NbP (space group Fm-3m) / DFT (PBE) / transverse acoustic velocity vT in polycrystalline form: 3.694 km/s / θD from the mean sound velocity: 483.8 K
In3Al3PAs5 (space group P3m1) / DFT-LDA / transverse acoustic velocity vT in polycrystalline form: 2.697 km/s / θD from the mean sound velocity: 308.5 K